| compound | space group | method | remark | enthalpy of formation [eV per atom] | experiment |
|---|---|---|---|---|---|
| Sn2HfTiO6 | Pmm2 | TPSS | doubtful: it includes the strain energy of another functional's geometry | -2.45 | - |
| In4NSb3 | Cm | PBEsol | - | 0.10 | - |
| LaSbAl2O6 | R32 | LDA | doubtful: it includes the strain energy of another functional's geometry | -2.91 | - |
| Pb2OF2 | C2/m | LDA | doubtful: it includes the strain energy of another functional's geometry | -1.97 | - |
| Ge2BiSbSe5 | R3m | rev-vdW-DF2 | - | -0.26 | - |
| CuTlF4 | R-3m | r²SCAN | doubtful: it includes the strain energy of another functional's geometry | -1.72 | - |
| Ba2FeIn2O6 | C2/m | PBE+U | - | -2.15 | - |
| WSe3 | Pm-3m | PBE+D3(BJ) | - | 0.30 | - |
| ordered Ti0.5Zr0.5O2 | R-3m | LDA | doubtful: it includes the strain energy of another functional's geometry | -3.48 | ZrTiO4 (Pbcn): formation enthalpy = -2024.1 kJ/mol (298 K) |
| tetragonal SrHfO3 | I4/mcm | r²SCAN | doubtful: it includes the strain energy of another functional's geometry | -3.74 | SrHfO3 (monoclinic): formation enthalpy = -1827 kJ/mol |
| MgZnNI | R3m | r²SCAN | - | -0.41 | - |
| Cr2GaAs | P21 | PET-OMat-S (machine-learned potential) | - | 0.00 | - |